DFT results

We ran r2SCAN on orthorhombic Y3BiO4Se2 (Amm2, no. 38) (under biaxial strain of +1% in the (010) plane) and found that its lattice parameter a is 5.479 angstrom, its unit-cell edge length b is 5.400 angstrom, its c is 12.23 angstrom, its calculated density is 6.405 g cm⁻³, its mean nearest-neighbour distance is 2.439 angstrom and its minimum first-shell coordination distance d_min of Y is 2.230 angstrom.
When rhombohedral ordered PbS0.75Se0.25 (R-3m, no. 166) (under biaxial strain of -3% in the (0001) plane) is calculated with PBEsol, the cell volume per atom is 26 A^3/atom.
When Mn3GaN (Pm-3m) (no spin) is calculated with PBE, the D(E) averaged from about 0.4 eV below to about 0.4 eV above EF is 1.381 states/eV per atom.
When an atomically thin sheet of ordered GaTe0.25Se0.25S0.5 (isotropic in-plane strain of +4%) is calculated with LDA, the total energy per atom referenced to zero strain is 26.69 meV/atom and the avg. in-plane σ2D (tension > 0) is 3.274 N/m.